| Crystal | Case | Method | Remark | Infrared intensity (per cell, summed over both in-plane directions) [km/mol] |
|---|---|---|---|---|
| α-cristobalite SiO2(101) with 4.9 single silanols per nm² | band of the C-C stretch of CH bonded to two C and Ir (mixed with the scissor of CH2 bonded to two C; bend of CH bonded to two C and Ir; one mode per cell) at the reacting site after the step O-H* + Ir(MeCp)(chd) → O-Ir(chd)* + MeCpH (chd = 1,3-cyclohexadiene), 1.6 nm² cell | PBEsol | not checked against measurements; the product may have lower forms; rough, from few k-points | 17 |